Calculated properties

Calculations on a Ti substitutional on Hf (Ti_{Hf}) in HfO2 (Pca2_1) (μ_tot(q = 0) = 0 μB, μ_tot(q = -1) = 1 μB) with HISS yield a ΔQ (0/-1) of 1.95 amu^½ Å and a maximum displacement of any atom between the q = 0 and q = -1 geometries of 0.17 Å.